Simulation summary

r2SCAN+U run on CrP2O6 [C2/c] (remark: without LO-TO splitting) finished: highest-frequency Γ mode without LO–TO splitting = 1262 cm⁻¹
r2SCAN+rVV10 run on As2P [#12] (remark: without LO-TO splitting) finished: highest-frequency Γ mode without LO–TO splitting = 394 cm⁻¹
r²SCAN run on InLaO8P2 [#147] (remark: has imaginary modes; without LO-TO splitting) finished: highest-frequency Γ mode without LO–TO splitting = 1114 cm⁻¹
r²SCAN run on B12GdH12 [#9] (remark: has imaginary modes; without LO-TO splitting) finished: highest-frequency Γ mode without LO–TO splitting = 2667 cm⁻¹
r²SCAN run on body-centered cubic Ag3O4P (remark: has imaginary modes; without LO-TO splitting) finished: highest-frequency Γ mode without LO–TO splitting = 980 cm⁻¹
r2SCAN+rVV10 run on ClTe2Tl5 [#140] (remark: has imaginary modes; without LO-TO splitting) finished: highest-frequency Γ mode without LO–TO splitting = 138 cm⁻¹
r²SCAN run on CdGe2Y2 [#127] (remark: without LO-TO splitting) finished: highest-frequency Γ mode without LO–TO splitting = 243 cm⁻¹
r²SCAN run on O7Sc2Zr2 [#12] (remark: without LO-TO splitting) finished: highest-frequency Γ mode without LO–TO splitting = 895 cm⁻¹
r²SCAN run on tetragonal YOF [P4/nmm] (remark: has imaginary modes; without LO-TO splitting) finished: highest-frequency Γ mode without LO–TO splitting = 556 cm⁻¹
r2SCAN+U run on Co3TeO8 [P63mc] (remark: without LO-TO splitting) finished: highest-frequency Γ mode without LO–TO splitting = 754 cm⁻¹
r²SCAN run on Ag2BaF8Ru [#10] (remark: without LO-TO splitting) finished: highest-frequency Γ mode without LO–TO splitting = 571 cm⁻¹
r²SCAN run on AsLiMn [#129] (remark: without LO-TO splitting) finished: highest-frequency Γ mode without LO–TO splitting = 353 cm⁻¹